First-principles data

crystal  space group  case  theory  remark  isotropic hyperfine coupling constant of ¹⁷⁷Hf [MHz]  ¹⁷⁷Hf anisotropic hyperfine parameter b (A∥ = a + 2b) [MHz]
monoclinic HfO2  -  interstitial Fe (Fe_i), charge 0, spin 1, about C1 symmetry, nucleus: Hf with 7 O at 2.09 to 2.25 Å and 1 Fe at 2.62 Å, 2.62 Å from the atom with the most spin  DFT-HSE06  hardly checked against measurements for such a metal; the orbital term is left out, and may be large; the isotropic part lacks core polarization  -10.9  -1.20
HfZrO4  Pc  N on O's site, polar orthorhombic phase, Hf and Zr in alternate (001) planes, charge +2, spin 1/2, on the O site with 2 Hf and 1 Zr at a mean 2.11 Å, about C1 symmetry, nucleus: Hf with 7 O at 2.07 to 2.28 Å, 3.1 Å from the atom with the most spin  PBEsol on HSE06 geometries  the isotropic part lacks core polarization  23.3  2.97
zircon-type HfSiO4  -  Hf monovacancy (V_Hf), charge -1, spin 1/2, about C1 symmetry, nucleus: Hf with 8 O at 2.09 to 2.28 Å, 4.23 Å from the atom with the most spin  r2SCAN on HSE06 geometries  this charge is never the stable one; the isotropic part lacks core polarization  -1.17  0.14